When HfTi4Zr (P6/mmm) is calculated with r2SCAN meta-GGA, the density is 6.68 g/cm³, the cohesive energy is 5.11 eV/atom and the states at Fermi level is 0.86 per eV per atom.